Relaxed structures from a DFT study of interstitial H in amorphous In-W oxide (In:W = 5:1)

They can include metastable forms and reference structures, such as a clean host or a free molecule. Learned potentials proposed many of the starting structures, and made any amorphous part.

A periodic cell (HIn50O105W10, charge +1), relaxed in HSE06:
166
Lattice="13.2757 0 0 0 13.2757 0 0 0 13.2757" pbc="T T T"
In 1.324 0.181 0.046
In 9.984 11.551 0.044
O 3.339 10.461 0.562
O 5.773 7.908 0.714
In 5.247 4.059 0.776
O 9.37 5.61 0.943
H 2.945 2.613 1.018
In 0.246 3.106 1.01
O 1.046 9.069 1.07
O 10.097 1.307 1.228
O 3.977 5.743 1.209
O 11.894 6.344 1.236
O 13.161 1.027 1.281
O 11.646 9.404 1.441
O 3.761 2.619 1.614
O 5.289 12.109 1.564
O 1.184 11.747 1.686
W 4.704 7.195 1.893
O 7.421 0.896 1.956
W 2.191 10.3 2.01
O 9.702 11.601 1.99
W 10.596 5.341 2.19
O 6.468 4.068 2.409
In 12.884 8.053 2.415
O 3.4 8.291 2.495
O 12.076 4.119 2.572
O 1.516 3.435 2.697
O 9.593 3.83 2.801
In 7.795 2.639 3.034
In 0.101 13.262 3.039
O 2 0.839 3.167
O 0.865 6.64 3.194
In 10.8 10.284 3.184
O 3.362 11.049 3.185
In 8.639 12.909 3.193
O 5.579 6.631 3.326
W 2.95 2.356 3.488
O 10.469 6.472 3.511
O 1.34 9.442 3.548
In 5.025 12.259 3.675
O 4.439 1.207 3.916
In 0.458 4.779 3.925
O 12.521 11.556 3.887
O 7.038 11.721 3.873
In 10.836 2.679 4.054
O 3.849 3.903 4.068
O 9.065 1.398 4.222
O 9.351 8.935 4.202
O 12.053 1.055 4.278
In 5.751 4.679 4.281
O 11.915 8.758 4.279
In 2.23 7.594 4.396
O 9.767 11.649 4.634
O 6.773 2.958 4.912
In 8.037 10.33 5.011
O 2.051 2.541 5.131
O 12.534 3.688 5.202
In 0.207 10.118 5.191
O 6.387 8.857 5.281
W 10.301 7.703 5.374
In 11.441 12.591 5.481
O 1.589 5.614 5.631
O 9.796 3.559 5.678
O 8.998 6.645 5.695
O 3.813 8.013 5.675
O 5.046 12.455 5.771
In 5.193 1.442 5.884
O 5.637 5.973 6.012
O 11.693 6.557 5.959
O 1.023 8.361 6.028
In 0.16 1.976 6.083
O 0.202 13.233 6.121
In 8.286 2.473 6.41
W 5.622 7.737 6.384
In 2.639 4.08 6.548
O 4.705 3.426 6.602
O 1.942 10.907 6.56
O 12.222 10.896 6.706
O 6.985 0.976 6.828
In 11.2 4.495 6.764
O 10.203 8.762 6.844
O 7.853 10.684 7.032
O 10.478 0.267 7.069
In 0.315 6.73 7.113
In 3.427 12.261 7.168
O 3.73 1.025 7.344
In 2.605 8.997 7.314
O 11.902 2.455 7.539
O 7.241 4.276 7.465
O 7.158 7.601 7.528
In 6.756 12.338 7.478
O 1.386 2.794 7.673
In 0.401 12.159 7.841
O 4.734 8.376 7.909
W 5.501 4.279 8.041
O 3.706 5.059 8.112
O 12.701 5.117 8.073
O 1.96 7.301 8.445
In 8.303 9.191 8.437
In 11.592 9.759 8.353
O 5.006 11.65 8.447
O 9.301 2.152 8.549
O 9.969 5.035 8.476
W 10.855 1.118 8.594
In 8.063 5.982 8.65
O 12.475 7.909 8.711
O 2.119 12.705 8.903
O 12.622 0.459 9.028
In 2.539 1.528 9.033
O 5.79 5.782 9.119
In 13.171 3.402 9.183
O 2.869 9.849 9.156
O 5.527 3.056 9.309
O 12.994 10.959 9.409
In 11.228 6.389 9.535
In 3.847 6.731 9.52
O 9.327 7.524 9.455
O 9.883 10.185 9.496
O 7.207 12.806 9.522
In 4.898 9.829 9.651
O 10.305 13.077 9.806
O 11.416 2.567 10.042
O 6.986 9.749 10.003
In 9.647 3.606 10.167
In 5.251 12.848 10.233
O 1.537 2.938 10.312
In 0.908 7.523 10.304
O 7.866 4.662 10.401
O 4.009 1.147 10.451
In 8.671 11.837 10.539
O 12.966 5.809 10.595
In 1.957 11.005 10.572
O 4.836 8.077 10.793
In 12.267 12.438 10.776
O 2.471 6.216 10.945
In 6.052 3.876 11.199
O 4.086 11.292 11.199
In 9.791 8.773 11.281
O 10.344 5.33 11.383
O 0.996 9.253 11.391
In 2.073 4.363 11.747
O 0.884 12.362 11.684
O 11.597 7.928 11.872
In 6.47 8.57 11.947
O 9.127 2.532 12.048
O 4.081 3.825 12.105
O 8.248 7.658 12.121
O 8.806 10.416 12.062
O 11.681 0.608 12.211
O 11.584 11.012 12.178
In 8.46 5.657 12.344
O 5.87 12.932 12.306
In 3.959 1.674 12.427
O 8.995 13.154 12.377
In 12.112 5.751 12.49
O 6.029 2.342 12.745
O 6.522 5.133 12.76
In 12.78 9.451 12.839
W 10.573 1.805 12.913
O 5.9 10.317 12.895
O 1.963 2.228 13.121
O 0.595 4.769 13.113
In 7.385 0.847 13.191
O 11.569 3.27 13.218
W 4.763 11.628 13.224
O 3.385 13.076 13.176

A periodic cell (HIn50O105W10, charge +1), relaxed in r2SCAN:
166
Lattice="13.2757 0 0 0 13.2757 0 0 0 13.2757" pbc="T T T"
In 9.899 11.479 0.048
O 3.304 10.46 0.581
In 5.292 4.076 0.846
O 5.858 7.943 0.796
O 9.391 5.546 0.946
In 0.259 3.077 0.995
O 1.053 9.009 1.098
O 4.009 5.77 1.244
O 13.096 1.011 1.317
O 10.071 1.313 1.263
O 11.87 6.373 1.28
O 11.647 9.392 1.447
O 3.892 2.529 1.618
O 5.228 12.172 1.592
O 1.119 11.71 1.702
W 4.748 7.221 1.948
O 7.395 0.888 1.979
W 2.169 10.284 2.036
O 9.718 11.592 2.006
W 10.604 5.318 2.228
In 12.885 8.014 2.449
O 6.528 4.13 2.469
O 3.425 8.315 2.531
O 1.576 3.47 2.603
O 12.081 4.089 2.563
O 9.584 3.811 2.838
O 2.041 0.843 3.061
In 7.797 2.624 3.069
In 0.145 13.24 3.067
O 0.876 6.587 3.218
In 10.798 10.259 3.205
O 3.319 11.059 3.23
In 8.628 12.892 3.202
W 3.048 2.353 3.262
O 5.571 6.643 3.42
O 10.452 6.447 3.57
O 1.322 9.395 3.573
In 5.007 12.262 3.7
In 0.53 4.691 3.943
O 12.52 11.534 3.904
O 7.025 11.687 3.858
O 4.452 1.138 3.956
In 10.837 2.654 4.068
O 3.858 3.865 4.079
O 9.325 8.901 4.231
O 12.081 1.043 4.308
O 9.076 1.365 4.252
In 5.757 4.672 4.347
O 11.901 8.733 4.304
In 2.24 7.556 4.419
O 9.756 11.621 4.651
O 1.967 2.577 5.045
O 6.777 2.931 4.95
In 8.02 10.329 5.05
O 12.502 3.692 5.213
In 0.195 10.086 5.211
O 6.407 8.835 5.337
W 10.263 7.666 5.399
In 11.438 12.571 5.488
O 9.763 3.555 5.686
O 1.632 5.598 5.654
O 3.814 8.019 5.717
O 8.966 6.593 5.765
O 5.085 12.382 5.82
In 5.228 1.413 5.867
In 0.177 1.947 6.042
O 11.68 6.56 6.004
O 5.586 5.934 6.1
O 1.021 8.337 6.06
O 0.218 13.189 6.135
W 5.611 7.716 6.437
In 8.285 2.461 6.473
In 2.662 3.97 6.468
O 4.73 3.386 6.617
O 1.927 10.871 6.6
O 12.2 10.871 6.718
In 11.181 4.488 6.76
O 6.993 0.954 6.866
O 10.16 8.751 6.882
O 10.437 0.221 7.075
In 0.346 6.681 7.116
O 7.866 10.689 7.079
In 3.434 12.214 7.159
O 3.777 0.983 7.36
In 2.6 8.966 7.363
O 7.206 4.241 7.536
In 6.732 12.324 7.547
O 11.893 2.403 7.555
O 7.151 7.564 7.594
O 1.371 2.694 7.741
In 0.393 12.12 7.862
O 4.737 8.355 7.979
W 5.447 4.208 8.118
O 12.705 5.086 8.057
O 3.595 4.868 8.253
In 11.585 9.698 8.343
In 8.343 9.159 8.443
O 9.978 4.978 8.504
O 1.989 7.234 8.473
O 4.964 11.662 8.519
W 10.842 1.059 8.605
O 9.301 2.128 8.6
In 8.067 5.939 8.673
O 12.498 7.857 8.737
O 2.121 12.662 8.942
In 2.581 1.468 9.003
O 12.598 0.382 9.075
In 13.126 3.408 9.194
O 5.724 5.728 9.189
O 2.876 9.761 9.237
O 5.518 2.957 9.373
O 13.008 10.874 9.414
H 2.29 4.028 9.519
O 9.343 7.495 9.479
O 9.907 10.168 9.541
In 11.229 6.349 9.57
In 3.891 6.794 9.594
O 7.13 12.921 9.579
In 4.921 9.873 9.736
O 10.238 13.025 9.821
O 7.054 9.909 9.987
O 11.463 2.519 10.111
O 1.808 3.442 10.146
In 9.657 3.561 10.209
In 0.877 7.502 10.312
In 5.154 12.961 10.273
O 7.862 4.631 10.428
O 3.844 1.211 10.603
O 12.997 5.69 10.601
In 1.929 10.973 10.597
In 8.508 11.759 10.558
O 5.012 8.108 10.844
In 12.139 12.289 10.768
O 2.513 6.337 11.046
In 6.027 3.876 11.245
O 4.03 11.336 11.227
In 9.896 8.821 11.32
O 10.355 5.288 11.399
O 1.007 9.217 11.428
O 0.725 12.174 11.768
O 11.681 7.85 11.856
In 2.117 4.559 12.001
In 6.634 8.693 12.036
O 9.131 2.464 12.062
O 8.65 10.327 12.124
O 11.388 10.767 12.075
O 4.066 3.893 12.215
O 8.359 7.659 12.161
O 11.63 0.424 12.284
O 5.798 12.981 12.332
In 8.467 5.65 12.352
O 8.922 13.083 12.387
In 12.101 5.756 12.52
In 3.801 1.777 12.658
O 1.694 2.228 12.83
O 5.995 2.366 12.791
O 6.524 5.161 12.79
W 10.586 1.736 12.931
In 12.81 9.43 12.876
O 5.852 10.369 12.932
In 7.356 0.864 13.199
O 11.624 3.192 13.157
W 4.694 11.682 13.247
O 3.266 13.091 13.223
In 1.185 0.168 13.271
O 0.584 4.891 13.271

A periodic cell (HIn50O105W10, charge +1), relaxed in HSE06:
166
Lattice="13.2757 0 0 0 13.2757 0 0 0 13.2757" pbc="T T T"
In 1.23 0.174 0.002
In 9.918 11.535 0.048
O 3.301 10.456 0.586
In 5.29 4.044 0.85
O 5.81 7.912 0.779
O 9.424 5.53 0.947
In 0.28 3.079 0.984
O 1.048 9.026 1.109
O 10.058 1.32 1.229
O 4.006 5.736 1.243
O 13.14 1.007 1.308
O 11.884 6.369 1.281
O 11.662 9.383 1.487
O 5.238 12.132 1.588
O 3.882 2.523 1.651
O 1.147 11.708 1.725
W 4.729 7.188 1.942
O 7.402 0.884 1.993
W 2.17 10.279 2.043
O 9.711 11.59 2.003
W 10.625 5.312 2.234
O 6.516 4.084 2.471
In 12.889 8.009 2.461
O 3.414 8.27 2.532
O 1.577 3.468 2.611
O 12.092 4.105 2.57
O 9.603 3.818 2.862
O 2.027 0.855 3.096
In 7.816 2.619 3.077
In 0.134 13.246 3.062
In 10.799 10.265 3.206
O 3.343 11.025 3.218
In 8.63 12.881 3.207
W 3.043 2.346 3.274
O 0.863 6.59 3.253
O 5.579 6.613 3.385
O 10.473 6.448 3.557
O 1.333 9.401 3.584
In 5.013 12.242 3.704
O 12.527 11.54 3.908
O 7.031 11.681 3.867
O 4.437 1.121 3.97
In 0.534 4.683 3.953
In 10.829 2.65 4.099
O 3.863 3.838 4.107
O 9.085 1.359 4.228
O 9.338 8.917 4.231
O 12.079 1.042 4.304
In 5.756 4.655 4.333
O 11.902 8.735 4.314
In 2.228 7.56 4.434
O 9.765 11.625 4.651
O 1.953 2.595 5.048
O 6.784 2.935 4.954
In 8.028 10.323 5.046
O 12.497 3.69 5.213
In 0.19 10.079 5.212
O 6.396 8.818 5.337
W 10.279 7.679 5.397
In 11.445 12.568 5.489
O 9.772 3.523 5.726
O 1.615 5.584 5.676
O 8.978 6.619 5.721
O 3.81 8.003 5.719
O 5.085 12.366 5.816
In 5.226 1.406 5.865
In 0.181 1.943 6.028
O 11.671 6.553 6.017
O 5.59 5.941 6.069
O 1.02 8.334 6.066
O 0.2 13.196 6.148
W 5.607 7.708 6.43
In 8.258 2.481 6.496
In 2.67 3.969 6.461
O 4.729 3.371 6.649
O 1.937 10.867 6.596
O 12.21 10.867 6.718
In 11.189 4.487 6.769
O 6.992 0.944 6.852
O 10.164 8.747 6.871
O 10.469 0.218 7.091
In 0.333 6.684 7.127
O 7.839 10.676 7.068
In 3.44 12.197 7.151
O 3.787 0.957 7.342
In 2.596 8.967 7.358
O 11.909 2.399 7.533
O 7.193 4.245 7.549
In 6.722 12.317 7.534
O 7.14 7.559 7.59
O 1.403 2.669 7.734
In 0.389 12.127 7.861
O 4.728 8.352 7.961
W 5.444 4.215 8.129
O 12.706 5.082 8.087
O 3.598 4.877 8.236
In 11.571 9.721 8.35
O 9.974 5.011 8.5
O 1.975 7.253 8.475
In 8.31 9.165 8.451
O 4.964 11.655 8.516
W 10.848 1.066 8.608
O 9.321 2.138 8.593
In 8.058 5.95 8.687
O 12.481 7.885 8.722
O 2.122 12.658 8.912
In 2.609 1.438 8.981
O 12.606 0.419 9.076
In 13.139 3.345 9.131
O 5.712 5.743 9.163
O 2.861 9.774 9.226
O 5.515 2.99 9.395
O 12.976 10.913 9.411
H 2.263 4.016 9.518
O 9.326 7.502 9.48
O 9.883 10.163 9.53
In 11.229 6.374 9.556
In 3.865 6.773 9.566
O 7.132 12.861 9.57
In 4.904 9.855 9.714
O 10.255 13.042 9.813
O 7.02 9.843 10.008
O 11.463 2.548 10.07
O 1.773 3.446 10.144
In 9.671 3.594 10.194
In 0.893 7.545 10.313
In 5.17 12.918 10.287
O 7.862 4.644 10.428
O 3.87 1.184 10.575
O 12.97 5.834 10.632
In 1.935 10.976 10.6
In 8.549 11.781 10.558
O 4.935 8.095 10.825
In 12.185 12.343 10.783
O 2.505 6.328 11.024
O 4.037 11.314 11.229
In 6.062 3.842 11.268
In 9.816 8.791 11.309
O 10.354 5.315 11.398
O 0.967 9.249 11.433
O 0.797 12.277 11.704
O 11.594 7.916 11.921
O 9.155 2.508 12.032
In 2.134 4.563 11.99
In 6.535 8.632 12.019
O 8.277 7.65 12.146
O 8.722 10.37 12.104
O 11.628 0.504 12.247
O 4.078 3.878 12.213
O 11.482 10.905 12.164
O 5.811 12.936 12.337
In 8.478 5.651 12.37
O 8.907 13.11 12.382
In 12.094 5.804 12.524
In 3.807 1.766 12.62
O 1.729 2.221 12.842
O 5.987 2.327 12.791
O 6.558 5.101 12.814
W 10.58 1.779 12.919
In 12.771 9.439 12.897
O 5.843 10.339 12.932
In 7.332 0.821 13.233
O 11.624 3.208 13.188
O 0.574 4.864 13.221
O 3.304 13.089 13.225
W 4.7 11.651 13.255

A periodic cell (HIn50O105W10, charge +1), relaxed in r2SCAN:
166
Lattice="13.2757 0 0 0 13.2757 0 0 0 13.2757" pbc="T T T"
In 7.282 0.823 0.015
In 1.221 0.041 0.091
O 3.35 10.417 0.585
In 5.305 4.079 0.815
O 9.587 5.569 0.827
O 5.868 7.901 0.757
In 0.249 2.892 1.065
O 1.095 8.995 1.097
O 9.905 1.384 1.243
O 4.023 5.751 1.249
O 12.083 6.302 1.248
O 13.03 0.859 1.357
O 11.708 9.391 1.463
O 3.952 2.51 1.582
O 5.285 12.134 1.578
O 1.182 11.678 1.732
W 4.762 7.211 1.93
O 9.773 11.647 1.966
O 7.309 0.864 2.06
W 2.234 10.239 2.051
W 10.714 5.278 2.178
O 6.577 4.147 2.424
O 1.646 3.534 2.478
O 12.148 4.009 2.509
In 12.935 8.006 2.457
O 3.445 8.313 2.513
O 9.623 3.867 2.81
O 2.042 0.895 3.033
In 7.827 2.634 3.047
In 0.197 13.203 3.131
W 3.094 2.389 3.213
O 0.919 6.558 3.216
In 10.825 10.276 3.167
O 3.38 11.037 3.235
In 8.652 12.895 3.196
O 5.606 6.655 3.395
O 10.598 6.448 3.487
O 1.356 9.379 3.584
In 5.046 12.279 3.689
In 0.635 4.64 3.949
O 12.542 11.518 3.918
O 7.053 11.7 3.875
O 4.438 1.165 3.958
O 3.914 3.891 3.989
In 10.855 2.667 4.069
O 9.115 1.386 4.211
O 9.37 8.92 4.17
O 12.102 1.055 4.314
In 5.81 4.691 4.313
O 11.932 8.734 4.302
In 2.253 7.535 4.438
O 9.784 11.627 4.624
O 1.922 2.737 4.939
O 6.802 2.945 4.918
In 8.062 10.32 5.028
O 12.503 3.728 5.181
In 0.218 10.087 5.217
O 6.424 8.858 5.274
W 10.317 7.693 5.358
In 11.452 12.581 5.484
O 9.006 6.612 5.634
O 9.771 3.581 5.655
O 1.654 5.627 5.67
O 3.841 8.033 5.692
O 5.071 12.429 5.811
In 5.222 1.441 5.875
In 0.195 1.964 5.99
O 11.701 6.571 6.012
O 5.639 5.963 6.055
O 1.041 8.35 6.061
O 0.276 13.2 6.094
W 5.646 7.745 6.392
In 8.295 2.488 6.457
In 2.671 4.001 6.498
O 4.742 3.43 6.562
O 1.95 10.903 6.598
In 11.197 4.5 6.739
O 12.217 10.902 6.71
O 7.007 0.966 6.821
O 10.166 8.768 6.838
O 7.871 10.705 7.049
O 10.431 0.214 7.057
In 0.357 6.688 7.122
In 3.427 12.281 7.174
In 2.633 9 7.336
O 3.784 1.041 7.404
O 11.893 2.393 7.497
O 7.248 4.269 7.479
O 7.195 7.608 7.529
In 6.726 12.337 7.498
O 1.405 2.713 7.635
In 0.413 12.155 7.849
O 4.774 8.398 7.936
W 5.491 4.266 8.054
O 12.693 5.094 8.106
O 3.69 4.999 8.16
In 11.59 9.737 8.328
O 2.008 7.264 8.438
In 8.356 9.192 8.423
O 9.281 2.148 8.529
O 9.968 5.014 8.456
O 4.967 11.668 8.496
W 10.807 1.058 8.596
In 8.071 5.987 8.662
O 12.517 7.909 8.689
O 12.58 0.387 9.045
O 2.126 12.706 8.96
In 2.568 1.549 9.077
In 13.141 3.292 9.085
O 5.809 5.792 9.106
O 2.874 9.751 9.237
O 5.524 3.022 9.322
O 13.028 10.9 9.399
In 11.258 6.377 9.49
In 3.924 6.803 9.504
O 9.364 7.533 9.457
O 9.911 10.212 9.511
O 7.131 12.94 9.529
In 4.932 9.882 9.712
O 10.21 13.048 9.81
O 11.411 2.491 10.05
O 7.067 9.909 9.985
In 9.661 3.595 10.146
O 1.512 3.007 10.269
In 0.944 7.611 10.27
In 5.169 12.964 10.255
O 7.868 4.651 10.399
In 8.477 11.796 10.545
O 3.923 1.238 10.621
O 13.009 5.916 10.64
In 1.956 11.015 10.578
O 5.005 8.097 10.793
In 12.168 12.319 10.753
O 2.56 6.369 10.996
In 6.06 3.809 11.225
O 4.059 11.325 11.205
O 10.38 5.332 11.328
In 9.875 8.907 11.312
O 1.046 9.268 11.445
In 2.182 4.466 11.558
O 0.724 12.15 11.792
O 11.637 8.002 11.922
O 9.124 2.563 12.002
In 6.604 8.632 12.002
O 11.413 10.797 12.05
O 8.371 7.681 12.145
O 8.686 10.437 12.127
O 4.062 3.861 12.152
H 13.229 3.891 12.223
O 11.499 0.315 12.335
In 8.485 5.657 12.308
O 5.845 12.923 12.31
O 8.886 13.204 12.384
In 12.017 5.999 12.477
In 3.774 1.75 12.67
O 5.985 2.349 12.806
O 0.432 4.506 12.809
O 6.548 5.137 12.751
W 10.474 1.698 12.898
In 12.851 9.519 12.893
O 5.872 10.315 12.903
O 1.704 2.057 12.996
O 11.642 3.039 13.144
W 4.733 11.643 13.236
O 3.316 13.02 13.212
In 9.973 11.627 13.272

A periodic cell (HIn50O105W10, charge +1), relaxed in HSE06:
166
Lattice="13.2757 0 0 0 13.2757 0 0 0 13.2757" pbc="T T T"
In 9.97 11.611 0.039
In 1.294 0.09 0.066
O 3.356 10.409 0.596
O 5.79 7.856 0.734
In 5.313 4.045 0.822
O 9.591 5.553 0.845
In 0.288 2.937 1.044
O 1.077 9.025 1.093
O 10.002 1.312 1.225
O 12.061 6.332 1.236
O 13.113 0.894 1.317
O 4.004 5.699 1.257
O 11.707 9.393 1.498
O 3.962 2.491 1.611
O 5.305 12.068 1.598
O 1.211 11.691 1.729
W 4.718 7.167 1.924
O 7.372 0.872 2.029
W 2.224 10.244 2.046
O 9.7 11.588 1.988
W 10.734 5.263 2.18
O 6.578 4.112 2.426
O 1.66 3.532 2.491
O 12.19 4.059 2.512
In 12.934 8.011 2.46
O 3.413 8.265 2.508
O 9.664 3.832 2.806
O 2.035 0.903 3.062
In 7.842 2.627 3.057
In 0.183 13.215 3.093
W 3.098 2.374 3.222
O 0.898 6.567 3.237
In 10.818 10.274 3.184
O 3.381 11.005 3.229
In 8.646 12.885 3.21
O 5.596 6.627 3.363
O 10.602 6.418 3.481
O 1.349 9.387 3.578
In 5.033 12.244 3.714
In 0.632 4.64 3.949
O 12.548 11.529 3.908
O 7.048 11.708 3.905
O 4.429 1.138 3.976
O 3.927 3.855 4.009
In 10.846 2.651 4.105
O 9.113 1.375 4.205
O 9.372 8.93 4.181
O 12.105 1.05 4.289
In 5.811 4.675 4.301
O 11.926 8.731 4.312
In 2.232 7.542 4.444
O 9.791 11.633 4.636
O 1.922 2.745 4.934
O 6.809 2.947 4.92
In 8.06 10.315 5.026
O 12.499 3.718 5.173
In 0.216 10.092 5.213
O 6.405 8.842 5.283
W 10.324 7.702 5.364
In 11.465 12.58 5.479
O 9.016 6.63 5.605
O 9.777 3.549 5.693
O 1.631 5.622 5.679
O 3.827 8.013 5.687
O 5.065 12.409 5.825
In 5.206 1.424 5.887
In 0.213 1.963 5.975
O 5.634 5.962 6.026
O 11.69 6.563 6.019
O 1.038 8.354 6.06
O 0.246 13.211 6.108
W 5.63 7.73 6.385
In 8.269 2.497 6.474
In 2.666 4.003 6.484
O 4.732 3.412 6.587
O 1.955 10.902 6.591
In 11.206 4.5 6.743
O 12.226 10.895 6.706
O 6.993 0.964 6.832
O 10.166 8.756 6.835
O 7.841 10.691 7.041
O 10.477 0.239 7.06
In 0.339 6.704 7.125
In 3.436 12.256 7.197
In 2.623 8.999 7.327
O 3.781 1.014 7.397
O 11.914 2.413 7.47
O 7.227 4.264 7.49
O 7.173 7.586 7.521
In 6.721 12.332 7.497
O 1.427 2.703 7.615
In 0.411 12.164 7.847
O 4.753 8.383 7.916
W 5.478 4.27 8.055
O 3.687 5.015 8.117
O 12.696 5.103 8.119
In 11.574 9.768 8.34
O 9.955 5.04 8.448
In 8.295 9.19 8.425
O 9.308 2.154 8.534
O 1.977 7.294 8.455
O 4.985 11.659 8.511
W 10.853 1.104 8.573
In 8.047 5.982 8.673
O 12.486 7.933 8.675
O 2.127 12.701 8.935
O 12.619 0.458 9.031
In 2.596 1.518 9.076
In 13.185 3.288 9.052
O 5.781 5.792 9.098
O 2.864 9.801 9.2
O 5.496 3.05 9.332
O 12.98 10.957 9.398
In 11.235 6.4 9.457
In 3.858 6.742 9.497
O 9.327 7.533 9.453
O 9.867 10.204 9.488
O 7.163 12.842 9.541
In 4.906 9.839 9.685
O 10.287 13.082 9.79
O 11.431 2.57 9.995
O 6.995 9.727 10.013
In 9.668 3.621 10.145
O 1.548 2.988 10.229
In 0.937 7.602 10.293
In 5.213 12.895 10.293
O 7.858 4.643 10.397
In 8.635 11.875 10.534
O 3.971 1.182 10.607
In 1.976 11.009 10.587
O 12.915 6.017 10.673
O 4.831 8.066 10.8
In 12.251 12.417 10.768
O 2.486 6.249 10.952
In 6.082 3.782 11.234
O 4.082 11.287 11.227
O 10.334 5.374 11.334
In 9.721 8.832 11.262
O 0.988 9.285 11.432
In 2.191 4.358 11.62
O 0.848 12.295 11.703
O 9.155 2.593 12.015
O 11.508 8.093 11.967
In 6.449 8.531 11.971
O 8.244 7.65 12.139
O 8.772 10.482 12.066
O 11.619 0.548 12.215
O 4.101 3.825 12.161
H 13.151 3.968 12.227
O 11.563 11.031 12.2
In 8.47 5.641 12.344
O 5.887 12.877 12.346
O 8.967 13.217 12.382
In 11.94 6.083 12.484
In 3.845 1.713 12.649
O 6.022 2.312 12.794
O 0.418 4.54 12.792
O 6.553 5.092 12.764
W 10.525 1.766 12.906
In 12.799 9.533 12.905
O 5.88 10.269 12.917
O 1.783 2.121 12.978
O 11.621 3.146 13.224
O 3.373 13.021 13.239
In 7.336 0.803 13.274
W 4.766 11.6 13.259

A periodic cell (HIn50O105W10, charge -1), relaxed in r2SCAN:
166
Lattice="13.2757 0 0 0 13.2757 0 0 0 13.2757" pbc="T T T"
In 1.232 0.119 0.049
In 7.372 1.016 0.091
In 9.926 11.576 0.063
O 3.305 10.46 0.558
In 5.261 4.107 0.76
O 5.876 7.904 0.794
H 7.954 2.717 0.87
In 0.281 3.07 0.939
O 9.418 5.615 0.899
O 1.047 9.033 1.08
O 13.054 0.999 1.289
O 10.066 1.298 1.253
O 3.988 5.788 1.26
O 11.922 6.381 1.256
O 11.645 9.414 1.444
O 3.911 2.563 1.606
O 5.262 12.054 1.598
O 1.132 11.73 1.679
W 4.734 7.233 1.95
W 2.203 10.301 2.008
O 9.72 11.616 2.028
O 7.184 0.668 2.163
W 10.61 5.356 2.198
O 6.455 4.221 2.419
In 12.898 8.045 2.43
O 12.077 4.106 2.533
O 3.419 8.356 2.497
O 1.569 3.492 2.557
In 7.773 2.629 2.812
O 9.583 3.898 2.834
O 2.028 0.862 2.972
In 0.13 13.26 3.042
W 3.04 2.366 3.225
O 0.888 6.608 3.177
In 10.805 10.276 3.199
O 3.326 11.088 3.213
In 8.6 12.874 3.266
O 5.522 6.687 3.447
O 10.49 6.504 3.532
O 1.332 9.409 3.559
In 5.052 12.29 3.68
O 4.411 1.141 3.943
In 0.53 4.712 3.891
O 7.027 11.631 3.939
O 12.525 11.553 3.891
In 10.849 2.694 4.01
O 3.821 3.897 4.065
O 9.075 1.43 4.193
O 9.347 8.908 4.206
O 12.077 1.068 4.289
In 5.746 4.657 4.303
O 11.921 8.758 4.301
In 2.233 7.568 4.404
O 9.768 11.627 4.678
O 6.779 2.896 4.804
O 1.966 2.572 4.972
In 8.058 10.292 5.086
O 12.519 3.72 5.176
In 0.219 10.116 5.196
O 6.415 8.838 5.303
W 10.296 7.676 5.383
In 11.457 12.595 5.483
O 9.794 3.597 5.637
O 1.623 5.624 5.61
O 8.99 6.609 5.732
O 3.825 8.016 5.69
In 5.22 1.417 5.843
O 5.063 12.412 5.814
In 0.194 1.964 5.995
O 11.701 6.567 5.988
O 1.027 8.358 6.044
O 5.646 5.94 6.059
O 0.239 13.199 6.098
In 8.317 2.396 6.232
In 2.688 3.992 6.389
W 5.626 7.72 6.406
O 4.764 3.4 6.526
O 1.948 10.905 6.583
O 12.217 10.891 6.709
O 7.019 0.948 6.791
In 11.206 4.472 6.754
O 10.178 8.769 6.857
O 10.423 0.242 7.038
In 0.359 6.686 7.104
O 7.868 10.687 7.101
In 3.432 12.274 7.194
In 2.618 8.999 7.329
O 3.804 1.034 7.393
O 7.252 4.264 7.445
O 11.907 2.398 7.491
In 6.733 12.337 7.514
O 1.416 2.752 7.61
O 7.166 7.595 7.561
In 0.405 12.156 7.849
O 4.749 8.379 7.94
W 5.499 4.258 8.002
O 3.708 5.032 8.04
O 12.703 5.099 8.071
In 11.588 9.725 8.337
O 1.988 7.279 8.428
O 9.289 2.136 8.538
O 9.987 5.008 8.472
In 8.336 9.175 8.479
O 4.985 11.675 8.511
W 10.813 1.078 8.587
In 8.073 5.95 8.647
O 12.503 7.886 8.707
O 2.121 12.722 8.936
O 12.583 0.379 9.032
In 2.584 1.579 9.045
In 13.178 3.341 9.107
O 5.79 5.75 9.136
O 2.877 9.805 9.203
O 5.493 3.009 9.267
O 13.022 10.895 9.399
In 11.251 6.366 9.545
In 3.894 6.748 9.499
O 9.344 7.504 9.466
O 9.917 10.178 9.548
O 7.161 12.918 9.546
In 4.92 9.875 9.72
O 10.227 13.042 9.805
O 11.439 2.515 10.008
O 7.041 9.877 10.023
In 9.667 3.578 10.149
O 1.567 3.034 10.237
In 0.918 7.556 10.285
In 5.213 12.973 10.285
O 7.862 4.617 10.393
O 3.923 1.214 10.586
O 13.022 5.798 10.599
In 1.954 11.02 10.576
In 8.52 11.828 10.614
In 12.173 12.328 10.749
O 4.951 8.081 10.791
O 2.519 6.32 10.956
In 5.968 3.872 11.164
O 4.064 11.348 11.197
In 9.868 8.839 11.334
O 10.373 5.308 11.365
O 1.021 9.259 11.413
In 2.012 4.46 11.692
O 0.756 12.202 11.758
O 11.654 7.902 11.879
O 9.215 2.487 11.967
In 6.555 8.588 12.01
O 3.998 3.934 12.123
O 8.33 7.647 12.131
O 8.702 10.388 12.14
O 11.428 10.853 12.104
O 11.632 0.455 12.24
In 8.463 5.62 12.313
O 5.92 12.938 12.368
O 8.899 13.167 12.437
In 12.124 5.778 12.5
In 3.777 1.798 12.612
O 5.883 2.347 12.686
O 6.489 5.183 12.694
W 10.587 1.744 12.917
O 1.727 2.132 12.927
In 12.811 9.467 12.862
O 5.83 10.297 12.878
O 0.606 4.83 13.137
O 11.621 3.201 13.158
W 4.767 11.69 13.216
O 3.34 13.065 13.206
